DFT results

Task: estimate the evGW0@r2SCAN result for Cu2AlGaSSe3 (space group P1).
Answer: calculated smallest direct gap 1.569 eV